DFT results

With PBE0-D3(BJ)//ωB97X-D3(BJ), we obtain for the gas-phase conversion of SiBr₄ to SiBr₃SiCl₃ via silylation by Si₂Cl₆ with release of SiBrCl₃ (remark: not checked against measurements) an activation enthalpy at 298 K (from separated reactants, singlet path) of 305.8 kJ/mol.